Calculated properties

Calculations on tetragonal NbRuPd<sub>2</sub> in P4/mmm with DFT-r2SCAN yield a shear modulus G of 108 GPa and a modulus of elasticity of 280 GPa.
Calculations on AgF₅Mn in P1̄, #2 with r2SCAN+U yield a net spin moment of 0.43 μB per atom.
With DFT-r2SCAN, we obtain for hexagonal Na<sub>5</sub>AuSb<sub>2</sub> in P6<sub>3</sub>/mmc (spin-unpolarized) a mean atomic volume of 29.1 A^3/atom.
Calculations on cubic ScMgOsSn in F-43m with DFT-r2SCAN yield a D<sub>calc</sub> of 8.70 g/cm3, a decomposition energy ΔE<sub>d</sub> (compound minus competing phases) of 295 meV/atom, an atomization energy per atom of 4.41 eV/atom and a D(E<sub>F</sub>) of 0.49 per eV per atom.
Calculations on orthorhombic La<sub>2</sub>SnS<sub>5</sub> in Pbam with r2SCAN+rVV10 yield a D<sub>calc</sub> of 5.14 g/cm3, a decomposition energy ΔE<sub>d</sub> (compound minus competing phases) of -30 meV/atom and an atomization energy per atom of 5.24 eV/atom.
Calculations on trigonal Ba<sub>2</sub>EuNiTa<sub>2</sub>O<sub>9</sub> in P3m1 with r2SCAN+U yield a mean atomic volume of 13.3 A^3/atom.
Calculations on trigonal Na<sub>2</sub>VSe<sub>2</sub> in P-3m1 with r2SCAN+rVV10 yield a ΔE<sub>f</sub> of -1.01 eV/atom.
With r2SCAN+U, we obtain for tetragonal Cs<sub>2</sub>VCl<sub>5</sub> in P4/mmm a D<sub>calc</sub> of 3.03 g/cm3 and a decomposition energy ΔE<sub>d</sub> (compound minus competing phases) of 8 meV/atom.
With r2SCAN+U, we obtain for monoclinic FePO<sub>4</sub> in Cc a net spin moment of 0.00 μB per atom.
Experiment gives BiPtTe (maslovite, Pa-3) a density of 11.81 g/cm³. Calculations on trigonal BiPtTe in P3m1 with DFT-r2SCAN yield a D<sub>calc</sub> of 11.07 g/cm3, a decomposition energy ΔE<sub>d</sub> (compound minus competing phases) of -9 meV/atom, an atomization energy per atom of 3.77 eV/atom and a D(E<sub>F</sub>) of 0.45 per eV per atom.
Calculations on tetragonal CdIn<sub>2</sub>SnSe<sub>4</sub> in I-42m with r2SCAN+rVV10 yield a D<sub>calc</sub> of 5.90 g/cm3, a decomposition energy ΔE<sub>d</sub> (compound minus competing phases) of 178 meV/atom and an atomization energy per atom of 3.07 eV/atom.
Calculations on W2TeCl5 in C2/m with r2SCAN+rVV10 yield a maximum local magnetic moment of 1.06 μB, a J<sub>s</sub> of 0.00 T and a magnetic energy difference ΔE = E<sub>other</sub> − E<sub>FM</sub> (lowest-energy other order) of -101 meV per magnetic atom.